{"compound": "PbCd2SSe2", "space_group": "P3m1", "method": "PBEsol", "ρ_calc [g/cc]": 7.406, "average nearest-neighbor distance ⟨dNN⟩ [Å]": 2.812, "unit-cell edge length a [Å]": 4.033, "cell parameter along the c axis [Å]": 19.80, "Cd-site bond length averaged over the 6 nearest neighbours [Å]": 2.789}
{"compound": "TiNi2Ga", "space_group": "P4/mmm", "method": "r²SCAN", "ρ_calc [g/cc]": 7.664, "average nearest-neighbor distance ⟨dNN⟩ [Å]": 2.544, "unit-cell edge length a [Å]": 3.021, "cell parameter along the c axis [Å]": 5.578, "Ga-site bond length averaged over the 14 nearest neighbours [Å]": 2.727}
{"compound": "PdAgZnAl", "space_group": "F-43m", "method": "r²SCAN", "ρ_calc [g/cc]": 8.594, "average nearest-neighbor distance ⟨dNN⟩ [Å]": 2.680, "unit-cell edge length a [Å]": 6.188, "Al-site bond length averaged over the 8 nearest neighbours [Å]": 2.680}
{"compound": "SiBr4", "space_group": "I-43m", "method": "HSE06+D3", "ρ_calc [g/cc]": 2.658, "average nearest-neighbor distance ⟨dNN⟩ [Å]": 2.189, "observed": "SiBr4 (phase not stated): density 3.292 g/cm³ (202 K)"}
{"compound": "NbMo2PtSe8", "space_group": "P2/m", "method": "r²SCAN+rVV10", "ρ_calc [g/cc]": 7.131, "average nearest-neighbor distance ⟨dNN⟩ [Å]": 2.552, "unit-cell edge length a [Å]": 5.975, "unit cell dimension b [Å]": 3.492, "cell parameter along the c axis [Å]": 12.41, "conventional unit cell angle β [°]": 90.64}
{"compound": "TaMoN2", "space_group": "Pmm2", "method": "r²SCAN", "ρ_calc [g/cc]": 12.08, "average nearest-neighbor distance ⟨dNN⟩ [Å]": 2.196, "unit-cell edge length a [Å]": 2.866, "unit cell dimension b [Å]": 2.907, "cell parameter along the c axis [Å]": 5.032, "Ta-site bond length averaged over the 6 nearest neighbours [Å]": 2.198}
{"compound": "In2Ga3Al3Sb8", "space_group": "P3m1", "method": "HSE06", "ρ_calc [g/cc]": 5.075, "average nearest-neighbor distance ⟨dNN⟩ [Å]": 2.688, "unit-cell edge length a [Å]": 4.406, "cell parameter along the c axis [Å]": 29.07, "Sb-site bond length averaged over the 4 nearest neighbours [Å]": 2.708}
{"compound": "Ba2MgN6Si6O6", "space_group": "R-3", "method": "HSE06", "ρ_calc [g/cc]": 3.645, "average nearest-neighbor distance ⟨dNN⟩ [Å]": 1.754, "unit-cell edge length a [Å]": 7.963, "cell parameter along the c axis [Å]": 16.11, "Si-site bond length averaged over the 3 nearest neighbours [Å]": 1.678}
{"compound": "CaLi2Ga", "space_group": "Fm-3m", "method": "r²SCAN", "ρ_calc [g/cc]": 2.602, "average nearest-neighbor distance ⟨dNN⟩ [Å]": 2.949, "unit-cell edge length a [Å]": 6.809, "Li-site bond length averaged over the 10 nearest neighbours [Å]": 3.040}
{"compound": "Tl2MoBr5I", "space_group": "I4mm", "method": "r²SCAN", "ρ_calc [g/cc]": 5.760, "average nearest-neighbor distance ⟨dNN⟩ [Å]": 2.790, "unit-cell edge length a [Å]": 7.265, "cell parameter along the c axis [Å]": 11.27, "Tl-site bond length averaged over the 12 nearest neighbours [Å]": 3.766}
{"compound": "LaAuO3", "space_group": "Ama2", "method": "PBEsol", "ρ_calc [g/cc]": 8.611, "average nearest-neighbor distance ⟨dNN⟩ [Å]": 2.073, "unit-cell edge length a [Å]": 5.670, "unit cell dimension b [Å]": 13.05, "cell parameter along the c axis [Å]": 4.003, "Au-site bond length averaged over the 4 nearest neighbours [Å]": 1.993}
{"compound": "Hf3ZnO", "space_group": "Cmcm", "method": "r²SCAN", "ρ_calc [g/cc]": 12.67, "average nearest-neighbor distance ⟨dNN⟩ [Å]": 2.358, "unit-cell edge length a [Å]": 3.351, "unit cell dimension b [Å]": 11.06, "cell parameter along the c axis [Å]": 8.726, "Zn-site bond length averaged over the 6 nearest neighbours [Å]": 2.768}
{"compound": "wurtzite HgTe", "method": "r²SCAN", "ρ_calc [g/cc]": 7.648, "average nearest-neighbor distance ⟨dNN⟩ [Å]": 2.848, "unit-cell edge length a [Å]": 4.644, "cell parameter along the c axis [Å]": 7.629, "Te-site bond length averaged over the 4 nearest neighbours [Å]": 2.850, "observed": "HgTe (zincblende, F-43m): density 8.12 g/cm³ (calculated from unit cell)"}
{"compound": "In2B3N5", "space_group": "I-4m2", "method": "r²SCAN", "ρ_calc [g/cc]": 6.064, "average nearest-neighbor distance ⟨dNN⟩ [Å]": 1.776, "unit-cell edge length a [Å]": 2.853, "cell parameter along the c axis [Å]": 22.34, "In-site bond length averaged over the 4 nearest neighbours [Å]": 2.090}
{"compound": "Al4GaSb5", "space_group": "I-4", "method": "r²SCAN", "ρ_calc [g/cc]": 4.437, "average nearest-neighbor distance ⟨dNN⟩ [Å]": 2.669, "unit-cell edge length a [Å]": 9.763, "cell parameter along the c axis [Å]": 6.175, "Sb-site bond length averaged over the 4 nearest neighbours [Å]": 2.674}
{"compound": "SnPb2STe2", "space_group": "C2/c", "method": "HSE06", "ρ_calc [g/cc]": 7.315, "average nearest-neighbor distance ⟨dNN⟩ [Å]": 3.062, "unit-cell edge length a [Å]": 7.716, "unit cell dimension b [Å]": 13.32, "cell parameter along the c axis [Å]": 7.712, "conventional unit cell angle β [°]": 109.9}
{"compound": "TiNiC2", "space_group": "P4/nmm", "method": "r²SCAN", "ρ_calc [g/cc]": 5.824, "average nearest-neighbor distance ⟨dNN⟩ [Å]": 1.697, "unit-cell edge length a [Å]": 3.243, "cell parameter along the c axis [Å]": 7.083, "Ti-site bond length averaged over the 5 nearest neighbours [Å]": 2.238}
{"compound": "Ba2Mg4Cu2ZnCd", "space_group": "P4mm", "method": "r²SCAN", "ρ_calc [g/cc]": 4.374, "average nearest-neighbor distance ⟨dNN⟩ [Å]": 2.909, "unit-cell edge length a [Å]": 4.516, "cell parameter along the c axis [Å]": 25.19, "Cu-site bond length averaged over the 5 nearest neighbours [Å]": 2.790}
{"compound": "Fr2KI3", "space_group": "P-3m1", "system": "P3m1 order with 17% unlike pairs", "method": "HSE06", "ρ_calc [g/cc]": 4.227, "average nearest-neighbor distance ⟨dNN⟩ [Å]": 3.822, "unit-cell edge length a [Å]": 5.414, "cell parameter along the c axis [Å]": 26.80}
{"compound": "AuIF6", "space_group": "R-3", "method": "PBEsol", "ρ_calc [g/cc]": 4.312, "smallest separation between any gold atom and another atom [Å]": 2.367}
{"compound": "Ni2Ag6In", "space_group": "Immm", "method": "r²SCAN", "ρ_calc [g/cc]": 10.09, "average nearest-neighbor distance ⟨dNN⟩ [Å]": 2.730, "unit-cell edge length a [Å]": 4.034, "unit cell dimension b [Å]": 8.411, "cell parameter along the c axis [Å]": 8.533, "Ni-site bond length averaged over the 12 nearest neighbours [Å]": 2.807}
{"compound": "CrFe3N4", "space_group": "Pc", "method": "PBEsol", "ρ_calc [g/cc]": 6.121, "average nearest-neighbor distance ⟨dNN⟩ [Å]": 1.812, "unit-cell edge length a [Å]": 5.206, "unit cell dimension b [Å]": 5.929, "cell parameter along the c axis [Å]": 5.186, "conventional unit cell angle β [°]": 110.9}
{"compound": "C10H6S2", "space_group": "P-1", "method": "HSE06+D3", "ρ_calc [g/cc]": 1.507, "average nearest-neighbor distance ⟨dNN⟩ [Å]": 1.220, "unit-cell edge length a [Å]": 5.777, "unit cell dimension b [Å]": 7.746, "cell parameter along the c axis [Å]": 9.703, "S-site bond length averaged over the 2 nearest neighbours [Å]": 1.723}
{"compound": "Hg3AsCl2Br", "space_group": "Pm", "method": "PBEsol", "ρ_calc [g/cc]": 6.498, "unit-cell edge length a [Å]": 6.923, "unit cell dimension b [Å]": 4.568, "cell parameter along the c axis [Å]": 6.933, "conventional unit cell angle β [°]": 105.3, "Hg-site bond length averaged over the 4 nearest neighbours [Å]": 2.707}